First-principles data

- bond-breaking step N2H4* → NH2NH* + H* on oxygen-precovered ruthenium (0001), 5.9 O nm⁻², 1.02 nm² surface supercell: r²SCAN+rVV10//rev-vdW-DF2 (remark: not checked against measurements) reaction energy (each species adsorbed separately) -0.34 eV
- reaction AlH2(Me-amd)* → AlH(Me-amd)* + H* on Al/Cu-terminated θ-CuAl2(101), Me-amd: N,N'-dimethylacetamidinate: rev-vdW-DF2 (remark: this method puts whole depositions too far uphill) reaction energy (each species adsorbed separately) -0.13 eV
- reaction C2* → 2 C* on Al-terminated D023-ZrAl3(110): r²SCAN+rVV10//rev-vdW-DF2 (remark: not checked against measurements) reaction energy (each species adsorbed separately) 0.22 eV
- a-In2O3, reaction In-O + H2 → In-H + H-O of one molecule with one In-O bond, for one 2.24 Å bond chosen as representative, with 6 O around the In under attack and 4 In around the leaving O, at 97°, 99° and 111° to the bond: r²SCAN on r²SCAN+rVV10 geometries (remark: the same calculation in r2SCAN+rVV10 missed its lab check on reaction energies; a learned potential made the glass; other bonds change too; the search is unsure in glasses with a metal; reducing the cations instead may be far more favourable) reaction energy (from the free gas and the empty glass, negative if favourable) 1.01 eV
- the reaction HCN* → CH* + N* on Si-terminated NbSi2(10-12) precovered with 3.9 Cl per nm², 1.53 nm² cell: r²SCAN+rVV10//rev-vdW-DF2 (remark: not checked against measurements) reaction energy (each species adsorbed separately) -1.28 eV
- H abstraction from H2O* forming OH* and H* on Rh(111) functionalized with 1.9 acac per nm², 1.57 nm² cell, acac: acetylacetonate: optB88-vdW//rev-vdW-DF2 (remark: not checked against measurements) reaction energy (each species adsorbed separately) 0.27 eV
- reaction Al(CH3CH(CH2)CH3)2(Cp)* → Al(CH3CH(CH2)CH3)(Cp)* + CH3CH(CH2)CH3* on Al/Cu-terminated η2-CuAl(001) (axes b < c < a): r²SCAN+rVV10//rev-vdW-DF2 (remark: this method puts whole depositions too far uphill; an adsorbate's ring lies on the surface, and has nearly left its metal) reaction energy (each species adsorbed separately) -0.16 eV
- a-Hf2Si2O5N2, reaction Si-N + HBr → Si-Br + H-N of one molecule with one Si-N bond, average of 3 typical bonds: PBE0-D3(BJ) on r²SCAN+rVV10 geometries (remark: the same calculation in r2SCAN+rVV10 missed its lab check on reaction energies; a learned potential made the glass; the search is unsure in glasses with a metal; many such bonds gave no path; at some sites the attacked bond doesn't fully break) reaction energy (from the free gas and the empty glass, negative if favourable) 0.29 eV
- CH3C(a) → CH2C(a) + H(a) on the Al-terminated (10-11) face of Ni2Al3: rev-vdW-DF2 (remark: not checked against measurements) reaction energy (each species adsorbed separately) 0.29 eV
- reaction Ir(cyclo[CCHCHCHCH])* → Ir* + cyclo[CCHCHCHCH]* on Si-terminated IrSi(011) (axes b < a < c) precovered with 15.3 Si per nm², 1.57 nm² surface supercell: rev-vdW-DF2 (remark: this method puts whole depositions too far uphill; an adsorbed state may be short-lived; the surface itself rearranges; the layer is metastable) reaction energy (each species adsorbed separately) -0.43 eV
- α-cristobalite SiO2(101) with 4.9 single silanols per nm², reaction O-H* + O-Mg(C5H5)* → (O)2Mg* + CpH (later ligand exchange; following O-H* + MgCp2 → O-Mg(C5H5)* + CpH; the grafted Mg is bonded to one O and one OH of the surface), 1.63 nm² cell: HSE06-D3(BJ)//r²SCAN+rVV10 with a ωB97M-V cluster correction (remark: not checked against measurements; may be largely strain) reaction energy (to the separated products) 0.73 eV, reaction energy (to the adsorbed products, before desorption) -0.20 eV, desorption energy of the gaseous product 0.93 eV
- Ti(0001) with 0.8 I per nm² on its terrace, etch step *TiI3 + *I → TiI4(g) (the Ti is an adatom, and takes I from the terrace), 1.19 nm² cell: rev-vdW-DF2//r²SCAN+rVV10 (remark: not checked against measurements; its electronic state is in doubt; r2SCAN+rVV10's magnetism here may be an artefact) reaction energy (to the separated products) 6.63 eV, reaction energy (to the adsorbed products, before desorption) 0.43 eV, desorption energy of the gaseous product 6.21 eV
- reaction TiCpCl3* → TiCl3* + (Cp)* on Si/Ti-terminated Ti5Si3(0001): r²SCAN+rVV10//rev-vdW-DF2 (remark: this method puts whole depositions too far uphill; run without spin, with rev-vdW-DF2's change with spin added; the program warned about an electronic state) reaction energy (each species adsorbed separately) -1.84 eV
- cyclo[C(CH3)(NCH3)N(CH3)Si]* → SiC(CH3)(NCH3)2* on Co(0001): optB88-vdW//rev-vdW-DF2 (remark: not checked against measurements) reaction energy (each species adsorbed separately) 0.47 eV
- a-GeSe2, reaction Se-Se + H2S → Se-SH + H-Se of one molecule with one Se-Se bond, average of 3 typical bonds: PBE0-D3(BJ) on r²SCAN+rVV10 geometries (remark: the same calculation in r2SCAN+rVV10 missed its lab check on reaction energies; a learned potential made the glass; many such bonds gave no path) reaction energy (from the free gas and the empty glass, negative if favourable) 0.11 eV
- reaction cyclo[CCHCHCHCH]* → CHCHCHCHC* on Si-terminated HfSi(210) (axes b < c < a): r²SCAN+rVV10//rev-vdW-DF2 (remark: not checked against measurements) reaction energy (each species adsorbed separately) 0.29 eV
- reaction Hf(CpH)(NH2)Cl2* → Hf(CpH)(NH2)Cl* + Cl* on Hf/N-terminated HfN(100): optB88-vdW//rev-vdW-DF2 (remark: this method puts whole depositions too far uphill) reaction energy (each species adsorbed separately) 0.06 eV
- surface dissociation step RuH2(PF3)2* + * → RuH(PF3)2* + H* on Al/Ru-terminated RuAl(110): rev-vdW-DF2 (remark: this method puts whole depositions too far uphill; a bond is so stretched that an adsorbate may be little more than its pieces; a ligand is bound by another atom than usual) reaction energy (each species adsorbed separately) -0.05 eV
- a-As2Se3, reaction Se-Se + H2O → Se-OH + H-Se of one molecule with one Se-Se bond, selected Se–Se bond, r = 2.36 Å, low TS energy, attacked Se bound to 1 Se and 1 As, leaving Se bound to 1 Se and 1 As at 99° to the bond: rev-vdW-DF2 on r²SCAN+rVV10 geometries (remark: the same calculation in r2SCAN+rVV10 missed its lab check on reaction energies; a learned potential made the glass) reaction energy (from the free gas and the empty glass, negative if favourable) 1.03 eV
- SiH2I2* → SiH2I* + I* on Si-terminated C54-TiSi2(111) (8.8 preadsorbed Si/nm²), 1.36 nm² surface supercell: RPBE//rev-vdW-DF2 (remark: not checked against measurements) reaction energy (each species adsorbed separately) -0.68 eV
- reaction AlCpI* → Al(Cp)* + I* on Al-terminated NiAl(100): r²SCAN+rVV10//rev-vdW-DF2 (remark: this method puts whole depositions too far uphill; an adsorbate's ring lies on the surface, and has nearly left its metal) reaction energy (each species adsorbed separately) -0.25 eV
- Si(100)-(2×1):H with one H per dimer atom, etch step (*Si)2(*SiH)Si• + PF5(g) → (*Si)2(*SiH)SiF + PF4(g) (the dangling bond taking F from PF5), 1.18 nm² supercell: HSE06-D3(BJ)//r²SCAN+rVV10 with a ωB97M-V cluster correction (remark: not checked against measurements; other bonds change too) reaction energy (from the separated reactants to the separated products) -0.24 eV, reaction energy (from the separated reactants to the adsorbed products, before desorption) -0.61 eV, desorption energy of the gaseous product 0.37 eV
- reaction Ir(EtCp)(chd)* + H* → Ir(chd)* + EtCpH* on Ir(211), EtCpH: 1-ethylcyclopentadiene, chd: 1,3-cyclohexadiene: RPBE//rev-vdW-DF2 (remark: this method puts whole depositions too far uphill; an adsorbate's ring lies on the surface, and has nearly left its metal) reaction energy (each species adsorbed separately) -1.36 eV
- surface reaction N(CH3)2(a) → CH3NCH2(a) + H(a) on the Si termination of TaSi2(10-12) in the presence of 11.8 preadsorbed Si atoms per nm², 1.53 nm² surface supercell: rev-vdW-DF2 (remark: not checked against measurements) reaction energy (each species adsorbed separately) -0.25 eV